{"formula": "alpha-rhombohedral elemental boron (0001) surface", "case": "8.3 Å film", "experiment": "bulk B (phase not stated): band gap 1.6 eV", "xc": "TPSS", "calculated band gap Eg [eV]": 0.00}